Simulation summary

formula & symmetry & theory & mean Ga NN distance [angstrom] & mean Al NN distance [angstrom] \\
\hline
Al$_4$Ga$_2$NP$_2$As$_3$ & #8 & r²SCAN & 2.270 & 2.124 \\
AlGa3NAs3 & Cm & PBE & 2.048 & 1.926 \\